First-principles data

According to DFT-LDA, Sr-doped wurtzite ZnO with Sr on 8.33% of cation sites (zero stress, single Zn<sub>44</sub>Sr<sub>4</sub>O<sub>48</sub> SQS, homogeneous polarization switching via the nonpolar h-BN-like phase) (remark: the same calculation in r2SCAN+rVV10 missed its lab check; real films switch at far lower fields) has an intrinsic coercive field for forward switching, from the steepest slope of the energy path of 20.0 MV/cm and an E<sub>c</sub>,int from the path's maximum slope, backward direction of 20.6 MV/cm.
At the r2SCAN+rVV10 level, wurtzite-type GaN with magnesium substituted on 25% and titanium on 25% of the cation sites (zero stress, single Ga<sub>24</sub>Mg<sub>12</sub>Ti<sub>12</sub>N<sub>48</sub> SQS, homogeneous polarization switching via the nonpolar h-BN-like phase) (remark: this method missed its lab check; real films switch at far lower fields) shows an intrinsic coercive field for forward switching, from the steepest slope of the energy path of 17.0 MV/cm and an E<sub>c</sub>,int from the path's maximum slope, backward direction of 14.9 MV/cm.
According to DFT (PBEsol), polar Pca2₁ HfO<sub>2</sub> with cation-site fractions of 6.25% Lu and 6.25% Nb (zero stress, single Hf<sub>28</sub>Lu<sub>2</sub>Nb<sub>2</sub>O<sub>64</sub> SQS, homogeneous polarization switching via Pbcm, O ions crossing the cation planes) (remark: the same calculation in r2SCAN+rVV10 missed its lab check; real films switch at far lower fields) has an intrinsic coercive field for forward switching, from the steepest slope of the energy path of 17.9 MV/cm and an E<sub>c</sub>,int from the path's maximum slope, backward direction of 17.9 MV/cm.
At the r2SCAN+rVV10 level, wurtzite-type AlN with zinc substituted on 6.25% and tungsten on 2.08% of the cation sites (zero stress, single Al<sub>44</sub>Zn<sub>3</sub>WN<sub>48</sub> SQS, homogeneous polarization switching via the nonpolar h-BN-like phase) (remark: this method missed its lab check; real films switch at far lower fields) shows an intrinsic coercive field for forward switching, from the steepest slope of the energy path of 27.8 MV/cm and an E<sub>c</sub>,int from the path's maximum slope, backward direction of 28.7 MV/cm.